Crystal; Space group; System; Theory; Result; experiment
ZnSiO3; Pbca; -; DFT (r2SCAN); "density 4.24 g/cm³; energy above competing phases 29 meV/atom; cohesive energy 5.39 eV/atom"; ZnSiO3 (ilmenite, R-3): density = 5.253 g/cm³ (X-ray density, powder X-ray diffraction)
VLaO4; I41/a; -; DFT (r2SCAN); "density 5.22 g/cm³; cohesive energy 6.60 eV/atom"; -
cubic BaCl2; Fm-3m; -; r²SCAN+rVV10; "density 3.57 g/cm³; energy above competing phases 15 meV/atom; cohesive energy 4.63 eV/atom"; BaCl2 (Pnma): density = 3.9 g/cm³ (given as relative density), cohesive energy = 304.6 kcal/mol
CdNa4P2; P21/m; -; r²SCAN+rVV10; "density 2.86 g/cm³; energy above competing phases 4 meV/atom; cohesive energy 2.30 eV/atom"; -
Ba3Al2ThO8; P21; -; DFT (r2SCAN); "density 6.31 g/cm³; energy above competing phases 24 meV/atom; cohesive energy 6.34 eV/atom"; -
Ni5O4S; P63/mmc; -; DFT (r2SCAN); "density 6.54 g/cm³; energy above competing phases 86 meV/atom; cohesive energy 4.70 eV/atom"; -
Ni2SiO4; Fd-3m; -; r²SCAN+U+rVV10; "density 5.36 g/cm³; energy above competing phases -17 meV/atom"; density = 5.35 g/cm³ (spinel)
GaAl4As5; R3m; -; r²SCAN+rVV10; "density 4.04 g/cm³; energy above competing phases 3 meV/atom; cohesive energy 3.90 eV/atom"; -
Co4MnVGe2; P4/mmm; -; DFT (r2SCAN); "density 8.64 g/cm³; energy above competing phases -5 meV/atom; cohesive energy 4.60 eV/atom; states at Fermi level 0.20 per eV per atom"; -
Bi2Sr4Te; I-42d; -; r²SCAN+rVV10; "density 5.86 g/cm³; energy above competing phases -26 meV/atom; cohesive energy 3.60 eV/atom"; -
LaNb3O6; P6322; -; DFT (r2SCAN); "density 6.25 g/cm³; energy above competing phases -45 meV/atom; cohesive energy 7.01 eV/atom"; -
NiMg3O4; R-3m; -; r²SCAN+U+rVV10; "density 4.42 g/cm³; energy above competing phases 12 meV/atom"; -
IrTe5; P-3m1; -; vdW-DF-cx; "density 8.34 g/cm³; energy above competing phases 83 meV/atom; states at Fermi level 0.41 per eV per atom"; -
ThBiEr2O4; P4/mmm; -; DFT (r2SCAN); "density 9.78 g/cm³; energy above competing phases 28 meV/atom; states at Fermi level 0.07 per eV per atom"; -
Sn5Ca; P-3m1; -; DFT (r2SCAN); "density 6.50 g/cm³; energy above competing phases 136 meV/atom; cohesive energy 3.20 eV/atom; states at Fermi level 0.35 per eV per atom"; -
TaVO5; P4/n; -; r²SCAN+rVV10; "density 5.86 g/cm³; energy above competing phases -13 meV/atom; cohesive energy 6.77 eV/atom"; -
Ti2NiO5; C2/c; -; DFT (r2SCAN); "density 4.70 g/cm³; energy above competing phases 15 meV/atom; cohesive energy 6.29 eV/atom"; -
ReSi2; I4/mmm; -; DFT (PBEsol); "density 10.31 g/cm³; energy above competing phases 170 meV/atom; states at Fermi level 0.41 per eV per atom"; density = 10.66 g/cm³ (tetragonal)
V3Co3O; Fd-3m; -; DFT (r2SCAN); "density 7.38 g/cm³; energy above competing phases 124 meV/atom; cohesive energy 5.05 eV/atom; states at Fermi level 0.62 per eV per atom"; -
Co2CaO4; P21/m; -; DFT (r2SCAN); "density 4.94 g/cm³; energy above competing phases -38 meV/atom; cohesive energy 5.22 eV/atom"; -
SnPbGeTe3; Cm; -; r²SCAN+rVV10; "density 6.88 g/cm³; energy above competing phases 30 meV/atom; cohesive energy 3.27 eV/atom"; -
MgAuAl; I4mm; no spin; DFT (r2SCAN); "density 7.96 g/cm³; cohesive energy 3.24 eV/atom; states at Fermi level 0.194 per eV per atom"; -
Ni3P-type Ta3Ge; -; -; DFT (r2SCAN); "density 14.79 g/cm³; energy above competing phases 19 meV/atom; cohesive energy 7.25 eV/atom; states at Fermi level 0.61 per eV per atom"; density = 14.83 g/cm³ (Fe3P type, X-ray density, X-ray powder diffraction)
Ca2OCl2; P21/c; -; DFT (r2SCAN); "density 2.50 g/cm³; energy above competing phases 31 meV/atom; cohesive energy 4.84 eV/atom"; -